Computed values

PBEsol ΔSCF on r2SCAN+rVV10 geometries gives a surface Ge atom (bonded to 3 Si, and to C of the adsorbate; 2.0 Å below the adsorbate-free surface's top heavy atom) beside reacted AlMe2(OiPr) (split into C4H10AlClO (with Cl from the slab, with no bond to the surface) and CH3 (on Ge)) on Si₀.₅Ge₀.₅(100)-(2×1) slab whose dimer atoms each carry one Cl (surface coverage 0.82 nm⁻²) (remark: its lab check passed, but had no case like this; one random arrangement of the alloy; a 3p hole stands in for the 3d one; other products may be lower) an EB(Ge 3d5/2) (adsorbate-free surface E_vac = 0, calibrated to one experimental line) of 35.03 eV and a Ge 3d5/2 binding energy shift relative to the substrate peak of 0.07 eV.